r2SCAN+rVV10 run on free-standing h-BN monolayer with one hexagonal ring removed and its 6 rim atoms each terminated with one H, plus one W adatom (remark: this method missed its lab check; a lower state that displaces an atom of the sheet isn't counted) finished: E_ads at the most favorable site, referenced to the isolated atom, positive for binding = 0.48 eV, adsorption energy at the most stable site relative to bulk W, negative if more stable than the bulk = 7.88 eV, energy of the most strongly bound site measured from the adatom state on the pristine sheet = -0.13 eV
r2SCAN+rVV10 run on (0001)-oriented wurtzite AlN between shorted (110)-oriented tungsten electrodes, 8 cation planes thick, bcc W strained to fit the film, abrupt single-domain model, planes counted from the interface that the polarization points away from (remark: not checked against measurements) finished: out-of-plane polar offset Δz(cation–anion) at cation plane 7 = 0.60 Å, out-of-plane polar offset Δz(cation–anion) at cation plane 8 = 0.64 Å
PBE0-D3(BJ)//ωB97X-D3(BJ) run on gaseous MnI(CO)3, name: tricarbonyliodomanganese (remark: a ground state's spin is unsure) finished: Eel(S = 2) − Eel(S = 0) = 0.18 eV, triplet energy relative to the singlet (without ZPE) = 0.25 eV
harmonic transition-state theory on r2SCAN+rVV10//rev-vdW-DF2 run on reaction Rh(acac)(cod)* + O* → Rh(cyclo[CH2CH2CHCHCH2CHCHCH])(acac)* + OH* on Rh(211), acac: acetylacetonate, cod: 1,5-cyclooctadiene (remark: the same calculation in rev-vdW-DF2 missed its lab check on barriers; the slab's lower magnetic state isn't used; further bonds break past the saddle) finished: 200 °C forward rate constant per site at unit coverages, log10(k/s⁻¹) = 0.3, 300 °C forward rate constant per site at unit coverages, log10(k/s⁻¹) = 2.5, 400 °C forward rate constant per site at unit coverages, log10(k/s⁻¹) = 4.1, base-10 logarithm of the per-site reverse rate constant in s⁻¹ at 300 °C and unit coverages = -13.0
B2GP-PLYP-D3(BJ)//ωB97X-D3(BJ) run on gaseous WOS2, name: oxodisulfidotungsten (remark: not checked against measurements; spin-contaminated) finished: first vertical ionization energy = 9.50 eV, adiabatic ionisation potential (AIP) for forming the rearranged cation = 9.51 eV
PBE0-D3(BJ)//ωB97X-D3(BJ) run on gas-phase dissociative ionization e⁻ + GaCl(NMe2) → GaCl⁺ + NMe2 + 2 e⁻ (remark: not checked against measurements) finished: 0 K thermochemical threshold energy = 10.63 eV
PBEsol ΔSCF on r2SCAN+rVV10 geometries run on am-Al₂O₃ with a surface OH concentration of 7.2 per nm², surface Al atom (bonded to 4 O, and to O of the adsorbate; 1.6 Å below the adsorbate-free surface's top heavy atom) beside intact adsorbed Hf(OMe)4, adsorbed at a surface density of 0.90 × 10¹⁴ per cm² (remark: its lab check passed, but had no case like this; one small patch, and a learned potential made the glass; the surface is metastable, as it has a lower form; partly dissociated, with a bond stretched by over 18%; its calibration, in a metal, may not carry over; a bond of the surface opens) finished: Al 2p3/2 BE (vs. E_vac of the adsorbate-free surface, one-point calibration to experiment) = 79.33 eV
r2SCAN+rVV10 run on bare α-quartz SiO2(0001), closed by siloxane bridges, gain peak (mostly the N-C stretch of CH2 bonded to C and N) in the infrared difference spectrum (after less before, reacting groups only, field normal to the surface, 20 cm-1 line width) of the step Hf(NEtMe)4 → Hf(NEtMe)3* + NEtMe*, 1.4 nm² cell (remark: such values missed their lab check in r2SCAN+rVV10; the product may have lower forms) finished: harmonic frequency = 1185 cm⁻¹
PBEsol on r2SCAN+rVV10 geometries run on free-standing (110) slab of polar orthorhombic (Pca21) HfO₂ with 8 cation layers, polar axis: c, surface substitution: one O by 2 F, substitutions per face: 1, cell area: 36 Å² (remark: not checked against measurements) finished: γ_surf (mean of both faces, relative to the crystal and free HF and H2O at 0 K) = 0.38 J m⁻², relative energy (references: monoclinic P21/c bulk, free HF and free H₂O, 0 K) = 168.9 meV per cation, parent-crystal ΔE vs. bulk monoclinic (P21/c) = 60.0 meV per cation, ΔE_rxn per O exchanged for 2 F (clean-slab reference, HF consumed, H₂O formed, negative if favored) = -2.959 eV, unsigned vacuum potential jump ΔV_vac between opposite faces = 0.01 eV
RPBE on r2SCAN geometries run on Ni2Si (Pnma), slip by [010] on (101), between atomic planes 0.77 Å apart, axes b < a < c (remark: not checked against measurements) finished: unstable stacking energy, atoms relaxed laterally as well as along the fault normal = 618 mJ/m²
LAK on r2SCAN geometries run on amorphous multicomponent oxide with In, Ga and Zn cations in a mole ratio of 2:3:1, O atom (neighbours Ga at 1.86 Å (which has 4 O), Ga at 1.91 Å (4 O), Ga at 1.94 Å (3 O); 2.65 Å from the defect) at an O vacancy (charge +1; the missing O was bonded to 2 In and 1 Ga; nearest metals Ga at 1.8 Å, In at 2.5 Å, In at 2.5 Å, Zn at 2.9 Å and Ga at 3.0 Å) (remark: a learned potential made the glass; it may ionize in a larger cell; this form is never the stable one in HSE06) finished: Ns↑ − Ns↓ in the atom's PAW sphere = 0.008 electrons, p-electron spin moment of the atom within its PAW sphere = 0.044 electrons
rev-vdW-DF2 run on the reaction MoO(C2H5)Cl3* → MoOCl3* + C2H5* on Mo(110) (remark: this method missed its lab check; only an estimate, as no saddle converged) finished: activation barrier relative to the adsorbed reactant = 0.32 eV
r2SCAN+rVV10 on r2SCAN geometries run on an extra Li atom in porous organosilicate glass (SiCOH) with two methyl groups to three Si, charge 0, mean over cells (remark: not checked against measurements; the glass is a bond-switching model) finished: migration energy barrier to a distance of 10 Å, referenced to the lowest site = 0.43 eV
harmonic transition-state theory on r2SCAN+rVV10//rev-vdW-DF2 run on surface dissociation step Al(C₂H₅)Cl* + * → Al(C₂H₅)* + Cl* on Al/Ir-terminated IrAl(110) (remark: the same calculation in rev-vdW-DF2 missed its lab check on barriers) finished: decadic logarithm of the forward rate coefficient in s⁻¹ at 200 °C = 11.1, decadic logarithm of the forward rate coefficient in s⁻¹ at 300 °C = 11.4, decadic logarithm of the forward rate coefficient in s⁻¹ at 400 °C = 11.6, base-10 logarithm of the per-site reverse rate constant in s⁻¹ at 300 °C and unit coverages = 11.5
r2SCAN+rVV10 run on a-Si₃N₄ surface bearing 4.3 NH₂ groups and 4.3 NH groups per nm², inhibitor layer of dichlorodimethylsilane (bound by SiMe2Cl2 + H* → SiC2H6Cl* + HCl), lateral cell area: 1.16 nm² (remark: this method missed its lab check on layers' densities and losses; one patch of a glass that a learned potential made; the slab has a lower form) finished: stepwise reaction energy per added molecule for a coverage increase from 0 to 0.9 molecules/nm² = -0.20 eV, stepwise reaction energy per added molecule for a coverage increase from 0.9 to 1.7 molecules/nm² = 0.03 eV, stepwise reaction energy per added molecule for a coverage increase from 1.7 to 2.6 molecules/nm² = 0.23 eV, stepwise reaction energy per added molecule for a coverage increase from 2.6 to 3.4 molecules/nm² = 0.87 eV
RPBE//rev-vdW-DF2 run on the reaction cyclo[C(CH(CH3)2)CHCHC(CH3)(O)CHCH]* → cymene* + O* on Ru(10-15), cymene: p-cymene (remark: not checked against measurements) finished: ΔrE for separately adsorbed species = -1.59 eV
scalar-relativistic r2SCAN run on isolated system of one neutral neon atom and one neutral tungsten atom, lowest unrestricted SCF solution located finished: S² expectation value at an internuclear distance of 0.6 Å = 2.01, S² expectation value at an internuclear distance of 0.7 Å = 0.00, S² expectation value at an internuclear distance of 0.8 Å = 0.00, S² expectation value at an internuclear distance of 0.9 Å = 0.00, S² expectation value at an internuclear distance of 1 Å = 0.00, S² expectation value at an internuclear distance of 1.1 Å = 0.00
scalar-relativistic CCSD(T) run on isolated system of one neutral cobalt atom and one neutral iridium atom, most stable electronic state found, E = 0 for the dissociated atoms (remark: not checked against measurements; lacks spin-orbit coupling, which matters here) finished: energy relative to the separated atoms at R = 1 Å = 141.2 eV, energy relative to the separated atoms at R = 1.1 Å = 84.43 eV, energy relative to the separated atoms at R = 1.2 Å = 50.38 eV, energy relative to the separated atoms at R = 1.3 Å = 29.85 eV, energy relative to the separated atoms at R = 1.4 Å = 17.44 eV, energy relative to the separated atoms at R = 2 Å = -1.599 eV
DFT (PBEsol) run on polar orthorhombic (Pca21) ZrO2 with La on 3.12% of the cation sites, Ga on 3.12% of the cation sites and compensating vacancies on 1.56% of the O sites, stress-free, one quasi-random Zr30LaGaO63 cell (remark: not checked against measurements) finished: a-axis lattice constant = 5.259 Å, lattice parameter b = 5.044 Å, cell parameter c = 5.092 Å
DD-RSH-CAM run on wurtzite beryllium oxide (P6₃mc, hexagonal), As interstitial (remark: the guest may have taken a host atom's site; this charge state isn't settled) finished: closest arsenic–beryllium distance, charge state -3 = 1.99 Å
rev-vdW-DF2 run on CH₃NHCH₂CH₂ on the Ni/Si-terminated (111) surface of NiSi (remark: this method missed its lab check) finished: formation energy w.r.t. CH₄(g) + NH₃(g) + H₂(g) = 0.99 eV
HSE06//r2SCAN+rVV10 run on (2×1) Si(100) with H on every dimer atom, one each, after 1.7 nm⁻² of the H is displaced by F, reaction H(surface) + 1/2 F2(g) → F(surface) + 1/2 H2(g), lateral cell area of 1.18 nm² (remark: r2SCAN+rVV10 missed its lab check on metals) finished: ΔEr averaged over coverage from 0 to this value = -3.74 eV
a collision-limit estimate on ωB97M-V//PBE0-D3(BJ) run on gas-phase reaction Zn(CH2tBu)Cl → ZnCl + CH2tBu (remark: not checked against measurements) finished: maximum possible log10 k∞ at 200 °C, k∞ in s⁻¹ = -14.2, maximum possible log10 k∞ at 300 °C, k∞ in s⁻¹ = -8.4, maximum possible log10 k∞ at 400 °C, k∞ in s⁻¹ = -4.2
r2SCAN-D4//PBE0-D3(BJ) run on the gas-phase reaction SnH3(CF3) → SnH2(CF3) + H finished: ΔH_diss(298 K) of the bond = 306.4 kJ mol⁻¹
PBE0-D3(BJ)//ωB97X-D3(BJ) run on gas-phase ion-pair formation e⁻ + BMe2F → BMeF⁺ + CH3⁻ + e⁻ (remark: not checked against measurements) finished: 0 K thermochemical threshold energy = 11.48 eV
DD-r2SCAN run on zinc-blende Si₀.₅Ge₀.₅, complex of substitutional P on the Ge site and an O interstitial, ordered alloy, ground-state structure in each charge state (remark: not checked against measurements) finished: ΔV_rel (q = +1, EF = EV) = 7.3 Å3, trace of the relaxation volume tensor for q = +1, EF at the CBM = 4.6 Å3, minimum dE_f/dε over defect orientations for biaxial tensile strain in the (001) plane, q = +1, EF at the VBM = -58 meV/%, biaxial strain coefficient of the defect formation energy ((001) plane, tensile positive), highest value over all orientations, charge state +1, Fermi energy at the valence-band edge = -47 meV/%, strain sensitivity of the defect formation energy under [110] uniaxial tensile stress, signed minimum over orientations (q = +1, Fermi level at VBM) = -76 meV/%, max ∂E_form/∂ε for [110] uniaxial stress, tension positive, maximum taken over orientations, charge state q = +1, εF = VBM = 21 meV/%
r2SCAN+rVV10 run on Si₂₈B₆P₄O₇₅ model of BPSG with three B and two P for every 14 Si, reaction Si-O + H2 → Si-H + H-O of one molecule with one Si-O bond, one 1.62 Å bond taken as typical, in a 143° Si–O–Si linkage with 4 O on the attacked Si and 2 Si on the leaving-group O, reactant state with the molecule nearby (remark: the glass is a bond-switching model) finished: internuclear distance r between the attacked silicon and the leaving oxygen = 1.62 Å, Si(attacked)–H(attacking, from the molecule) distance = 2.92 Å, H···H distance (attacking atom of the molecule to transferred atom) = 0.74 Å, distance between the leaving-group oxygen and the transferring hydrogen = 3.00 Å
r2SCAN meta-GGA run on C (Fd-3m), Mn on C's site, charge -1 finished: on-site IFC of Mn (isotropic) = 47.4 eV/Å²
DD-PBE0 run on O-site N in amorphous In-Ga mixed oxide ([In]:[Ga] = 3:1), on a threefold-coordinated O site with In neighbors at 2.14, 2.19 and 2.28 Å in the pristine host (remark: a learned potential made the glass; not checked against measurements, and a related check on crystals missed; a single hole may be bound too weakly; one site in one model) finished: (+1/0) thermodynamic transition level below the conduction band edge = 0.37 eV, (0/−1) thermodynamic transition level below the conduction band edge = 0.83 eV, (+1/0) thermodynamic transition level above the valence band edge = 2.74 eV, (0/−1) thermodynamic transition level above the valence band edge = 2.28 eV
r2SCAN meta-GGA run on beta-Ga2O3 (C2/m), Sn on Ga's site next to interstitial H, charge 0, at a 6-fold site of Ga, Cs symmetry finished: interatomic distance d_H–Ga from the defect H, averaged over 2 adjacent Ga atoms = 1.694 Å, net spin magnetic moment = 0 μ_B
RPBE//rev-vdW-DF2 run on surface dissociation step RhI₂* + * → RhI* + I* on Al/Rh-terminated RhAl(110) (remark: this method puts whole depositions too far uphill) finished: ΔrE for separately adsorbed species = 0.19 eV
B2GP-PLYP-D3(BJ)//ωB97X-D3(BJ) run on electron-impact ion-pair formation of Ir⁺ and Cl⁻ from gas-phase IrCl (remark: not checked against measurements; a ground state's spin is unsure) finished: 0 K thermochemical threshold energy = 8.76 eV